{"compound": "α-Al2O3 (0001) (hydroxylated, bridging OH: 15.3 nm⁻²)", "system": "Zr atom (bonded to 4 Cl, and to 3 O of the surface) of intact adsorbed ZrCl4, adsorbed at an areal density of 0.73/nm²", "method": "r²SCAN ΔSCF on r²SCAN+rVV10 geometries", "remark": "its lab check passed, but had no case like this; its calibration, in a metal, may not carry over; less sure for a transition metal in a compound", "Zr 3d5/2 core-electron binding energy (CEBE) from the adsorbate-free substrate's vacuum level on a scale anchored to one measured line [eV]": 186.49}
{"compound": "clean (110) surface of molybdenum in comparison with amorphous SiO2 bearing 4.1 OH per square nanometer", "system": "initial uptake of MoCl5 after the inhibitor benzaldehyde (100 Pa; a full layer wherever it stays), precursor partial pressure 10 Pa", "method": "transition-state theory on optB88-vdW//r²SCAN+rVV10 (no better than guessing on published processes)", "remark": "r2SCAN+rVV10 missed its lab check on sticking probabilities; first steps on ideal surfaces, not a film's selectivity; one patch of a glass that a learned potential made; the slab has a lower form; this approach missed its lab check on selectivity; uptake on Mo(110) may be too high; uptake on SiO2 may be too low", "log10 of the ratio of the uptake rate on Mo(110) to that on SiO2 at 250 °C": 0.0, "log10 of the ratio of the uptake rate on Mo(110) to that on SiO2 at 400 °C": 0.4, "log10 of the ratio of the uptake rate on Mo(110) to that on SiO2 at 550 °C": 1.0}